YSc$_3$Sb$_4$ (yttrium scandium antimonide) in Cmmm, orthorhombic, substitutional Zr on the Sc site (Zr$_{\mathrm{Sc}}$) (site 1 of 2), 1 in every 12 substituted by r2SCAN -> mean density of states in a window of roughly ±0.4 eV centred on E$_F$ 0.192 states/eV per atom